Task: estimate the r²SCAN+U result for zinc manganese iron oxide (Zn3MnFe8O16) (#115).
Answer: separation of the two highest valence bands in the VBM spin channel 0.00 eV

Q: What does DFT-r2SCAN give for barium mercury fluoride (BaHgF6) (#166)?
A: The separation of the two highest valence bands in the VBM spin channel is 0.00 eV.

Task: estimate the r²SCAN+rVV10 result for indium vanadium telluride (InVTe3) (#11).
Answer: separation of the two highest valence bands in the VBM spin channel 0.08 eV

Task: estimate the DFT-r2SCAN result for lithium protactinium ruthenium oxide (Li2PaRuO6) (#148).
Answer: separation of the two highest valence bands in the VBM spin channel 0.24 eV

Task: estimate the DFT-r2SCAN result for PdSeF6 (#148).
Answer: separation of the two highest valence bands in the VBM spin channel 0.41 eV

Q: What does DFT-r2SCAN give for francium ruthenium fluoride (Fr2RuF6) (#164)?
A: The separation of the two highest valence bands in the VBM spin channel is 0.70 eV.

Q: What does DFT-r2SCAN give for K4Cm2(CO3)3F4 (#5)?
A: The separation of the two highest valence bands in the VBM spin channel is 0.38 eV.

Task: estimate the r²SCAN+rVV10 result for C13H11CuN3O5S (P1).
Answer: separation of the two highest valence bands in the VBM spin channel 0.09 eV and separation of the valence-band edges of the two spin channels 0.02 eV

Task: estimate the DFT-r2SCAN result for thallium iridium fluoride (TlIrF6) (#166).
Answer: separation of the two highest valence bands in the VBM spin channel 0.41 eV

Q: What does r²SCAN+U+rVV10 give for manganese indium tin chloride (MnInSnCl5) (#15)?
A: The separation of the two highest valence bands in the VBM spin channel is 0.06 eV.

Task: estimate the DFT-r2SCAN result for strontium indium zirconium sulfide (Sr2InZrS5) (#36).
Answer: separation of the two highest valence bands in the VBM spin channel 0.00 eV

Q: What does r²SCAN+U give for calcium chromium fluoride (Ca2CrF6) (#14)?
A: The separation of the two highest valence bands in the VBM spin channel is 0.00 eV.